Pb2Zn2SSe3 (R3m) / DFT-HSE06 / volume: 29 Å³/atom
CoTiF$_6$ (Fm$\bar{3}$m), lattice fixed to that of MnTiF$_6$ / DFT-PBEsol / second-order elastic constant C$_{44}$: 22.92 GPa / largest atomic spin magnetic moment: 2.725 μB / Poisson's ratio (Voigt–Reuss–Hill average): 0.296 / isotropic aggregate V$_P$: 5.902 km/s / aggregate shear-wave velocity V$_S$: 3.179 km/s / Debye temperature from elastic constants: 424.4 K